formula  space group  method  wavelength of the dip in reflectivity [nm]  reflectance at the dip [%]
W₂RhIr  Pmm2  r2SCAN  610  49
KBaAg2Te4  I4mm  r²SCAN+rVV10  550  13
La2ScHfPt2  Ibam  r2SCAN  400  38
GaAlGe  F4̄3m  r2SCAN  700  85
Sc₅Mg₂Hf  I4/mmm  r2SCAN  740  52
K₂ZrSnTe₄  P2/m  r²SCAN+rVV10  520  25
SrGaGe  P-6m2  r2SCAN  640  30
Hf₄GaC₂Sb  P6̄m2  r2SCAN  400  38
SnNbSe2  P-6m2  r2SCAN  550  39
PdCuZn6  R-3m  r2SCAN  660  54
Zr₂AuIn  P4/mmm  r2SCAN  410  43
La₃Ru₄Ge₄  I4̄3m  r2SCAN  480  47
ZrAuB  Cmcm  r2SCAN  490  43
ZnAlSb₂  I4̄2d  r²SCAN+rVV10  610  10
Ag₃TeS₄  I4̄2m  r²SCAN+rVV10  600  32
L12 VCo₃  -  r2SCAN  500  61
Sr₃PtIn₃Ge₂  P6̄2m  r2SCAN  430  44
La₂RhAu₃Zn₄  P4̄m2  r2SCAN  510  53
Sc₂HfCu₄Si₄  Immm  r2SCAN  670  46
MgZnGa  P6̄m2  r2SCAN  460  60
ScIrZn  Cmcm  r2SCAN  440  39
Sc₂NiP  Amm2  r2SCAN  570  47
PtRhO₂  R3̄m  r2SCAN  450  37
Y₅Sc₄Ir₄  I4/m  r2SCAN  520  43
UNi₄Sn  F4̄3m  r2SCAN  670  51
NiGa₂Al₆  P6̄2m  r2SCAN  510  69
ZrTa₅Nb₄  P4/mmm  r2SCAN  560  45
LaBi₂O₄Se  P4/mmm  r2SCAN  740  12
Mg₄Pd₅Sn₆  R3m  r2SCAN  400  40
MgCuAg₂  Fm3̄m  r2SCAN  410  38
CaLaS₂  P4/mmm  r2SCAN  440  7
PdCuAl₂  P4/mmm  r2SCAN  700  55